r2SCAN gives an In atom (with a share of the trapped electrons; neighbours O at 2.12, 2.21, 2.24 and 2.42 Å; nearest metal In at 2.77 Å; 4.03 Å from the defect) at interstitial H (charge -1; as a hydroxyl; nearest metals Zn at 2.4 Å, Zn at 2.4 Å, Ga at 2.5 Å, In at 2.9 Å and Ga at 2.9 Å) in low-density a-InGaZnO₄ model with ρ = 5.53 g·cm⁻³ (remark: such values missed their lab check, which had only other elements; a learned potential made the glass; metals trap two of the electrons, and in HSE06 such forms are almost never as stable as charge +1; includes a lasting rearrangement of the glass) a nuclear quadrupole interaction constant C_Q(¹¹⁵In) of -340 MHz and an asymmetry ηQ of the quadrupole coupling tensor of 0.15.